Relaxed structures from a DFT study of CoCp(CO)2 adsorbed on amorphous Al2O3 with 7.2 F per nm²

They can include metastable forms and reference structures, such as a clean host or a free molecule. Learned potentials proposed many of the starting structures, and made any amorphous part.

A slab (Al36C7CoF8H11O55), relaxed in r2SCAN+rVV10 with the first 52 atoms held:
118
Lattice="10.3634 0 0 -0.0736 10.699 0 0 0 32" pbc="T T F"
H 0.559 4.656 5
H 9.607 0.713 5.199
H 5.632 10.403 5.731
O 0.467 5.129 5.829
O 9.748 10.666 5.761
H 9.216 6.821 6.071
O 5.081 10.394 6.52
H 5.85 3.325 6.611
H 1.074 0.032 6.696
O 8.667 6.339 6.703
O 9.895 2.857 6.856
O 7.309 9.059 6.923
O 7.394 1.112 7.008
O 5.21 2.731 7.013
O 2.407 3.369 7.13
Al 9.449 4.684 7.081
Al 1.776 5.05 7.104
O 2.843 6.349 7.106
Al 8.641 10.293 7.097
O 1.708 0.529 7.281
Al 1.059 2.227 7.485
Al 5.694 1.061 7.626
O 7.882 4.029 7.639
O 9.609 8.793 7.656
Al 8.473 2.212 7.85
Al 5.698 9.097 7.78
Al 8.071 7.673 7.858
O 3.776 9.044 8.201
Al 3.864 3.176 8.336
O 0.419 4.942 8.326
O 9.387 0.712 8.424
Al 3.141 7.388 8.432
O 4.031 1.361 8.509
O 6.329 7.542 8.528
Al 2.936 10.63 8.5
O 5.972 10.427 8.972
Al 6.879 4.149 9.114
O 0.801 2.328 9.245
O 5.134 4.168 9.174
Al 10.305 8.272 9.16
O 1.593 7.613 9.329
O 9.011 7.104 9.36
O 7.605 2.534 9.503
O 2.728 4.054 9.619
Al 0.226 0.58 9.739
O 4.096 6.629 9.674
Al 0.954 4.024 9.782
O 1.936 10.629 9.955
O 7.274 5.504 10.122
Al 5.875 6.843 10.183
O 9.971 9.604 10.252
Al 4.009 4.947 10.604
Al 8.877 5.945 10.707
Al 5.897 10.093 10.683
O 10.066 4.608 10.884
Al 8.137 1.843 11.039
Al 1.989 7.238 11.044
O 9.81 1.259 11.234
O 6.347 8.374 11.205
O 7.017 0.566 11.472
O 2.484 5.625 11.528
O 5.217 5.715 11.637
O 0.308 7.439 11.657
Al 2.599 10.423 11.692
O 4.464 10.548 11.665
Al 10.081 9.139 11.904
O 2.766 8.528 11.984
O 8.061 3.231 12.114
O 2.306 1.423 12.335
O 5.239 2.475 12.324
O 8.62 5.918 12.523
O 0.895 10.188 12.599
Al 9.558 4.288 12.71
Al 0.448 1.208 12.763
Al 5.742 0.692 12.934
F 0.427 3.005 12.898
Al 7.059 8.456 12.941
O 8.845 8.532 12.958
Al 3.622 2.328 13.05
Al 6.665 3.154 13.211
Al 2.272 5.221 13.27
Al 5.15 5.94 13.374
Al 9.975 6.958 13.356
O 0.564 5.434 13.47
O 3.227 3.872 13.592
O 6.614 9.979 13.649
Al 2.773 8.131 13.731
O 3.484 6.515 13.843
O 6.487 7.05 13.818
O 6.192 4.638 13.975
F 4.274 1.033 14.072
O 9.508 1.187 14.079
O 6.83 1.668 14.118
F 1.071 7.875 14.155
O 8.747 4.106 14.383
Al 7.677 5.642 14.355
Al 7.927 0.344 14.556
F 3.445 9.319 14.63
F 9.018 6.744 14.858
Al 9.449 2.674 15.177
F 0.651 2.951 15.684
F 8.171 10.094 15.87
H 5.302 1.983 16.044
O 7.181 5.656 16.276
F 8.383 2.149 16.357
H 2.746 2.738 16.555
C 6.235 5.167 16.79
C 4.916 2.398 16.961
O 3.138 6.687 16.952
C 3.834 5.795 17.144
C 3.593 2.789 17.225
Co 4.868 4.438 17.417
C 5.708 2.706 18.121
H 6.771 2.539 18.194
C 3.557 3.328 18.564
H 2.68 3.732 19.046
C 4.853 3.246 19.126
H 5.148 3.572 20.11

A slab (Al36C7CoF8H11O55), relaxed in r2SCAN+rVV10 with the first 52 atoms held:
118
Lattice="10.3634 0 0 -0.0736 10.699 0 0 0 32" pbc="T T F"
H 0.559 4.656 5
H 9.607 0.713 5.199
H 5.632 10.403 5.731
O 0.467 5.129 5.829
O 9.748 10.666 5.761
H 9.216 6.821 6.071
O 5.081 10.394 6.52
H 5.85 3.325 6.611
H 1.074 0.032 6.696
O 8.667 6.339 6.703
O 9.895 2.857 6.856
O 7.309 9.059 6.923
O 7.394 1.112 7.008
O 5.21 2.731 7.013
O 2.407 3.369 7.13
Al 9.449 4.684 7.081
Al 1.776 5.05 7.104
O 2.843 6.349 7.106
Al 8.641 10.293 7.097
O 1.708 0.529 7.281
Al 1.059 2.227 7.485
Al 5.694 1.061 7.626
O 7.882 4.029 7.639
O 9.609 8.793 7.656
Al 8.473 2.212 7.85
Al 5.698 9.097 7.78
Al 8.071 7.673 7.858
O 3.776 9.044 8.201
Al 3.864 3.176 8.336
O 0.419 4.942 8.326
O 9.387 0.712 8.424
Al 3.141 7.388 8.432
O 4.031 1.361 8.509
O 6.329 7.542 8.528
Al 2.936 10.63 8.5
O 5.972 10.427 8.972
Al 6.879 4.149 9.114
O 0.801 2.328 9.245
O 5.134 4.168 9.174
Al 10.305 8.272 9.16
O 1.593 7.613 9.329
O 9.011 7.104 9.36
O 7.605 2.534 9.503
O 2.728 4.054 9.619
Al 0.226 0.58 9.739
O 4.096 6.629 9.674
Al 0.954 4.024 9.782
O 1.936 10.629 9.955
O 7.274 5.504 10.122
Al 5.875 6.843 10.183
O 9.971 9.604 10.252
Al 4.009 4.947 10.604
Al 8.877 5.945 10.707
Al 5.896 10.093 10.683
O 10.067 4.609 10.884
Al 8.137 1.842 11.038
Al 1.988 7.238 11.044
O 9.81 1.258 11.234
O 6.346 8.374 11.205
O 7.016 0.566 11.472
O 2.483 5.625 11.527
O 5.216 5.715 11.638
O 0.307 7.439 11.657
Al 2.598 10.422 11.692
O 4.463 10.549 11.665
Al 10.08 9.14 11.904
O 2.765 8.528 11.984
O 8.061 3.231 12.113
O 2.306 1.422 12.335
O 5.239 2.476 12.32
O 8.62 5.918 12.524
O 0.894 10.188 12.599
Al 9.557 4.288 12.71
Al 0.447 1.208 12.764
Al 5.74 0.692 12.934
F 0.427 3.005 12.899
Al 7.058 8.456 12.941
Al 3.623 2.328 13.046
O 8.843 8.533 12.958
Al 6.664 3.155 13.208
Al 2.271 5.222 13.268
Al 5.148 5.939 13.375
Al 9.974 6.958 13.356
O 0.563 5.434 13.47
O 3.224 3.871 13.588
O 6.612 9.979 13.649
Al 2.772 8.131 13.731
O 3.482 6.514 13.843
O 6.485 7.05 13.818
O 6.19 4.637 13.974
F 4.275 1.04 14.074
O 9.507 1.188 14.08
O 6.831 1.669 14.115
F 1.07 7.876 14.156
O 8.743 4.107 14.382
Al 7.676 5.643 14.352
Al 7.926 0.343 14.554
F 3.448 9.322 14.623
F 9.017 6.744 14.858
Al 9.438 2.673 15.18
F 0.636 2.956 15.694
F 8.174 10.089 15.865
H 5.459 2.07 16.079
H 2.837 2.767 16.271
O 7.175 5.663 16.276
F 8.364 2.146 16.352
C 6.205 5.207 16.775
C 4.951 2.476 16.94
O 3.153 6.824 16.942
C 3.597 2.837 17.034
C 3.82 5.907 17.123
Co 4.808 4.514 17.376
C 5.585 2.797 18.193
H 6.634 2.649 18.4
C 3.387 3.385 18.35
H 2.449 3.774 18.715
C 4.606 3.325 19.076
H 4.766 3.66 20.088
